1T-palladium ditelluride, uniaxial [1-100] strain of +2%; GGA-PBEsol; a: 4.087 Å; lattice constant c: 5.058 Å; density: 8.330 g/cm³; average nearest-neighbour interatomic distance: 2.696 Å; minimum first-shell coordination distance d_min of Pd: 2.696 Å; longest center-to-vertex distance in the Pd coordination polyhedron: 2.707 Å [experiment: unstrained PdTe2 (Cd(OH)2 (C6) type, P-3m1): a = 4.035, c = 5.129 Å (single crystal, X-ray diffraction); unstrained PdTe2 (CdI2 type, P-3m1): density = 8.29 g/cm³ (polycrystal)]